Computed values

r2SCAN predicts that FeAsP (Pmn2₁, orthorhombic) has a largest shear thickness coupling k2 of 0.1 %, a largest clamped film e31f of 0.20 C/m² and a largest harvesting figure of 0.11 GPa.

r2SCAN gives zinc silicate (Zn₂SiO₄) (I4̄2m, tetragonal) a largest shear thickness coupling k2 of 7.4 %, a largest clamped film e31f of 0.56 C/m² and a largest harvesting figure of 5.2 GPa.

r2SCAN gives Ca₂NbO₃N (Cmc2₁, orthorhombic) a largest shear thickness coupling k2 of 12.8 %, a largest clamped film e31f of 1.49 C/m² and a largest harvesting figure of 11.9 GPa.

r2SCAN predicts that BaGeB2Se6 (P1) has a largest shear thickness coupling k2 of 8.0 %, a largest clamped film e31f of 0.65 C/m² and a largest harvesting figure of 4.0 GPa.

r2SCAN predicts that ZnZrNb₂O₈ (P2, monoclinic) has a largest shear thickness coupling k2 of 18.3 %, a largest clamped film e31f of 2.29 C/m² and a largest harvesting figure of 13.5 GPa.

r2SCAN+rVV10 and r2SCAN predicts that Ag2GeTe2S (Cmc21) has a largest shear thickness coupling k2 of 1.0 %, a largest clamped film e31f of 0.14 C/m² and a largest harvesting figure of 0.1 GPa.

r2SCAN gives BaH₂TeO₂F₄ (Pmn2₁, orthorhombic) a largest shear thickness coupling k2 of 4.1 %, a largest clamped film e31f of 0.41 C/m² and a largest harvesting figure of 2.7 GPa.

r2SCAN gives PtSnS (Pca2₁, orthorhombic) a largest shear thickness coupling k2 of 0.2 %, a largest clamped film e31f of 0.33 C/m² and a largest harvesting figure of 0.5 GPa.

r2SCAN+rVV10 and r2SCAN predicts that germanium monoxide (GeO) (Pca2₁, orthorhombic) has a largest shear thickness coupling k2 of 2.4 %, a largest clamped film e31f of 0.30 C/m² and a largest harvesting figure of 0.9 GPa.

r2SCAN+U and HSE06 predicts that MnTaWO6 (P42nm) has a largest shear thickness coupling k2 of 0.2 %, a largest clamped film e31f of 0.59 C/m² and a largest harvesting figure of 1.5 GPa.

r2SCAN gives Mg₂AlSbO₆ (R3, rhombohedral) a largest shear thickness coupling k2 of 1.1 %, a largest clamped film e31f of 0.36 C/m² and a largest harvesting figure of 1.2 GPa.

r2SCAN+U and HSE06 gives Mg₂ScWO₆ (P1, triclinic) a largest shear thickness coupling k2 of 4.9 %, a largest clamped film e31f of 1.22 C/m² and a largest harvesting figure of 8.7 GPa.

r2SCAN predicts that Ca₄HoO(BO₃)₃ (Cm, monoclinic) has a largest shear thickness coupling k2 of 6.6 %, a largest clamped film e31f of 0.76 C/m² and a largest harvesting figure of 6.0 GPa.

r2SCAN and PBEsol+U predicts that PdCrGeO6 (P42nm) has a largest shear thickness coupling k2 of 0.1 %, a largest clamped film e31f of 0.15 C/m² and a largest harvesting figure of 0.11 GPa.

r2SCAN predicts that IrAsS (Pca2₁, orthorhombic) has a largest shear thickness coupling k2 of 0.0 %, a largest clamped film e31f of 0.15 C/m² and a largest harvesting figure of 0.14 GPa.

r2SCAN gives ZrTa(PO₄)₃ (R3c, rhombohedral) a largest shear thickness coupling k2 of 0.1 %, a largest clamped film e31f of 0.11 C/m² and a largest harvesting figure of 0.14 GPa.

r2SCAN+U and HSE06 gives Li₂VO(SO₄)₂ (I4cm, tetragonal) a largest shear thickness coupling k2 of 7.3 %, a largest clamped film e31f of 0.23 C/m² and a largest harvesting figure of 1.2 GPa.

r2SCAN gives BaCuP (P-6m2) a largest shear thickness coupling k2 of 1.0 %, a largest clamped film e31f of 0.36 C/m² and a largest harvesting figure of 0.77 GPa.

r2SCAN predicts that MgGa2SiN4 (I-42m) has a largest shear thickness coupling k2 of 2.7 %, a largest clamped film e31f of 0.73 C/m² and a largest harvesting figure of 6.4 GPa.

r2SCAN+rVV10 and r2SCAN predicts that Se₂O₂F₂ (C2, monoclinic) has a largest shear thickness coupling k2 of 36.2 %, a largest clamped film e31f of 1.24 C/m² and a largest harvesting figure of 10.8 GPa.

r2SCAN predicts that MoCr2Si6 (C222) has a largest shear thickness coupling k2 of 0.2 %, a largest clamped film e31f of 0.61 C/m² and a largest harvesting figure of 0.75 GPa.

r2SCAN gives YSi₃N₅ (P2₁2₁2₁, orthorhombic) a largest shear thickness coupling k2 of 5.6 %, a largest clamped film e31f of 1.18 C/m² and a largest harvesting figure of 9.2 GPa.

r2SCAN gives quartz-type BAsO4 (P3121) a largest shear thickness coupling k2 of 1.4 %, a largest clamped film e31f of 0.29 C/m² and a largest harvesting figure of 1.5 GPa.

r2SCAN+rVV10 and r2SCAN predicts that BeSnSb2 (I-42d) has a largest shear thickness coupling k2 of 0.0 %, a largest clamped film e31f of 0.02 C/m² and a largest harvesting figure of 0 GPa.

r2SCAN+rVV10 and r2SCAN gives Sr₄OBr₆ (P6₃mc, hexagonal) a largest shear thickness coupling k2 of 0.6 %, a largest clamped film e31f of 0.11 C/m² and a largest harvesting figure of 0.19 GPa.

r2SCAN predicts that Mg4P6N12S (I-43m) has a largest shear thickness coupling k2 of 1.3 %, a largest clamped film e31f of 0.29 C/m² and a largest harvesting figure of 1.3 GPa.

r2SCAN+rVV10 and r2SCAN gives ordered CdSe₀.₂S₀.₈ (R3m, rhombohedral) a largest shear thickness coupling k2 of 4.9 %, a largest clamped film e31f of 0.36 C/m² and a largest harvesting figure of 1.6 GPa.

r2SCAN predicts that MgCd4O5 (I-4) has a largest shear thickness coupling k2 of 19.9 %, a largest clamped film e31f of 1.08 C/m² and a largest harvesting figure of 12.4 GPa.

r2SCAN+rVV10 and r2SCAN gives BaAg2GeSe2S2 (C2) a largest shear thickness coupling k2 of 0.7 %, a largest clamped film e31f of 0.24 C/m² and a largest harvesting figure of 0.49 GPa.

r2SCAN gives Na₂Al₂Si₃O₁₀·2H₂O (Fdd2, orthorhombic) a largest shear thickness coupling k2 of 6.1 %, a largest clamped film e31f of 0.34 C/m² and a largest harvesting figure of 2.8 GPa.

r2SCAN gives Nd₃WO₆(BO₃) (P6₃, hexagonal) a largest shear thickness coupling k2 of 3.3 %, a largest clamped film e31f of 0.40 C/m² and a largest harvesting figure of 1.3 GPa.

r2SCAN gives CaAg₂F₈ (I422, tetragonal) a largest shear thickness coupling k2 of 0.0 %, a largest clamped film e31f of 0.03 C/m² and a largest harvesting figure of 0.03 GPa.